r²SCAN+rVV10 with HSE06 band edges gives a film of InP(111)B [F-43m] on WS2(0001) [P63/mmc] a valence offset (film less substrate) of 0.619 eV and a conduction offset (film less substrate) of 0.497 eV.
r²SCAN+rVV10 predicts that P42/mnm Ti2N(110) on I4/mmm Ba2ZrO4(110) has a shortest distance across of 2.04 Å.
DFT (r2SCAN) gives the a-B0.8Ba0.2O1.4/4H-SiC heterojunction (remark: a learned potential made the glass) an insulator density of 2.74 g/cm³ and an insulator's optical permittivity of 2.29.
r²SCAN+rVV10 gives a BaSe(100) [Fm-3m]/GaP(100) [F-43m] junction a work of separation of 0.662 J/m², a shortest distance across of 2.48 Å and an interface dipole of -1.80 eV.
r²SCAN+rVV10 with HSE06 band edges gives a film of ZrO2(001) [P42/nmc] on Cu2ZnGeS4(001) [I-42m] a valence offset (film less substrate) of -3.36 eV and a conduction offset (film less substrate) of 0.676 eV.
r²SCAN+rVV10 gives a PbZrO3(001) [Pbam]/InGaAs2(001) [P-4m2] [zincblende (100)] junction a work of separation of 1.20 J/m², a shortest distance across of 1.88 Å and an interface dipole of -0.860 eV.
r²SCAN+rVV10 with HSE06 band edges predicts that a TiSi(110) [Pnma]/Cu3TaS4(100) [P-43m] Schottky contact (remark: this method failed a lab check: a barrier's change between two metals on one substrate) has an electron barrier of 1.13 eV and a hole barrier of 1.72 eV.
r²SCAN+rVV10 predicts that Pm-3m Ti3AlC(100) on Pmmn Cu3Sn(001) has a work of separation of 2.62 J/m², a shortest distance across of 2.42 Å and a contact potential of -0.904 eV.
a dielectric-dependent hybrid with spin–orbit coupling gives the NaNbO3/LaAlO3 heterojunction, coherently strained to (001)-oriented LaAlO3 a hole barrier from the first layer into the second of -0.0846 eV, a calculated first layer's gap of 3.53 eV and a calculated second layer's gap of 5.68 eV.
r²SCAN+rVV10 with HSE06 band edges gives a TiB2(0001) [P6/mmm]/GeF2(101) [P212121] Schottky contact (remark: this method failed a lab check: a barrier's change between two metals on one substrate) an electron barrier of 3.08 eV and a hole barrier of 2.06 eV.
r²SCAN+rVV10 predicts that a NbB2(11-20) [P6/mmm]/TiSi(001) [Pnma] junction has a work of separation of 2.87 J/m², a shortest distance across of 2.14 Å and a contact potential of 0.827 eV.
r²SCAN+rVV10 gives trigonal ordered Ga0.5Al0.5N [P3m1] a density of 4.77 g/cm³, an energy above competing phases of 8 meV/atom and a cohesive energy of 5.28 eV/atom.
r²SCAN+rVV10 gives a MgAg(100) [Pm-3m]/PbSe(100) [Fm-3m] junction (remark: this method failed a lab check: work of separation) a work of separation of 0.929 J/m².
r²SCAN+rVV10 predicts that a BiVO4(010) [C2/c]/Bi2TeO6(010) [Cmce] junction has a work of separation of 1.58 J/m², a shortest distance across of 2.31 Å and an interface dipole of 0.101 eV.
r²SCAN+rVV10 with HSE06 band edges predicts that a LuMg(100) [Pm-3m]/Si3N4(10-10) [P63/m] Schottky contact (remark: this method failed a lab check: a barrier's change between two metals on one substrate) has an electron barrier of 2.83 eV and a hole barrier of 2.96 eV.
r²SCAN+rVV10 with HSE06 band edges predicts that a film of SnO2(100) [P42/mnm] on AlF3(01-12) [R-3c] has a valence offset (film less substrate) of 2.14 eV and a conduction offset (film less substrate) of -5.75 eV.
r²SCAN+rVV10 predicts that P-6m2 MoP(10-11) on P-4m2 CdZnTe2(100) [zincblende (110)] (remark: this method failed a lab check: work of separation) has a work of separation of 1.57 J/m².
r²SCAN+rVV10 with HSE06 band edges gives a film of InSb(100) [F-43m] on La2O3(0001) [P-3m1] a valence offset (film less substrate) of 2.78 eV and a conduction offset (film less substrate) of -2.41 eV.
r²SCAN+rVV10 gives a MoO3(100) [Pnma]/BaZrO3(100) [Pm-3m] junction a work of separation of 0.565 J/m², a shortest distance across of 2.43 Å and an interface dipole of 1.46 eV.
r²SCAN+rVV10 predicts that a ZnF2(101) [P42/mnm]/FeF2(101) [P42/mnm] junction has a work of separation of 1.52 J/m², a shortest distance across of 2.04 Å and an interface dipole of 0.157 eV.
r²SCAN+rVV10 predicts that an YN(100) [Fm-3m]/Sc2O3(100) [Ia-3] junction has a work of separation of 1.33 J/m², a shortest distance across of 2.06 Å and an interface dipole of 0.481 eV.
r²SCAN+rVV10 predicts that a Ti5Al2C3(0001) [R-3m]/Bi2S3(100) [Pnma] junction has a shortest distance across of 2.36 Å and an interface dipole of 0.559 eV.
r²SCAN+rVV10 gives a W5Si3(100) [I4/mcm]/Sr3GeO(010) [Pnma] junction a shortest distance across of 1.72 Å and an interface dipole of 2.04 eV.
r²SCAN+rVV10 predicts that a TiS3(10-1) [P21/m]/GaP(110) [F-43m] junction has a work of separation of 0.606 J/m², a shortest distance across of 2.08 Å and an interface dipole of 0.510 eV.
r²SCAN+rVV10 predicts that a MgGeAs2(110) [I-42d]/MnO2(100) [P42/mnm] junction has a work of separation of 1.48 J/m², a shortest distance across of 1.84 Å and an interface dipole of -1.96 eV.
r²SCAN+rVV10 predicts that a Rh(111) [Fm-3m]/AgInO2(01-12) [R-3m] junction has a shortest distance across of 2.08 Å and an interface dipole of 0.364 eV.
r²SCAN+rVV10 with HSE06 band edges predicts that a film of AlF3(10-14) [R-3c] on CdS(110) [F-43m] has a valence offset (film less substrate) of -5.27 eV and a conduction offset (film less substrate) of 3.36 eV.
r²SCAN+rVV10 with HSE06 band edges gives a Co2Si(100) [Pnma]/PbTi3O7(100) [P21/m] Schottky contact, fit 3 (remark: this method failed a lab check: a barrier's change between two metals on one substrate) an electron barrier of 0.635 eV and a hole barrier of 2.65 eV.
r²SCAN+rVV10 predicts that a Pd(100) [Fm-3m]/PaAs2(001) [P4/nmm] junction has a work of separation of 3.80 J/m², a shortest distance across of 2.61 Å and a contact potential of 0.558 eV.
r²SCAN+rVV10 predicts that a HfSiS(001) [P4/nmm]/RbCl(100) [Fm-3m] junction, fit 2 has a shortest distance across of 3.40 Å and an interface dipole of 0.279 eV.
r²SCAN+rVV10 with HSE06 band edges predicts that P42/mnm V8N(110) on Pbca PdSe2(001) (remark: this method failed a lab check: a barrier's change between two metals on one substrate) has a hole barrier of 0.326 eV.
r²SCAN+rVV10 gives Fm-3m Pt(111) on P42/nmc HfO2(101) a shortest distance across of 2.12 Å and an interface dipole of 0.422 eV.